Simulation summary

| Compound | System | Method | Remark | Result |
|---|---|---|---|---|
| amorphous InGaZnO4 cooled from the melt at 270 K/ps | O atom (bonded to 2 In and 2 Ga; 3.32 Å from the defect) at an O vacancy (charge 0; the missing O was bonded to 2 In and 1 Zn; nearest metals Zn at 1.7 Å, In at 1.8 Å, In at 2.3 Å, Ga at 3.2 Å and Ga at 3.2 Å) | LAK on r²SCAN geometries | such values missed their lab check; a learned potential made the glass | ¹⁷O C_Q 3.05 MHz |
| amorphous InGaZnO_x (In/Ga/Zn molar ratio 1/3/2) | O atom (bonded to 1 In, 1 Ga and 1 Zn at 1.83 to 2.08 Å), defect-free, quenched sample 7 | r2SCAN | such values missed their lab check; a learned potential made the glass | ¹⁷O C_Q 4.98 MHz; η (EFG) 0.46 |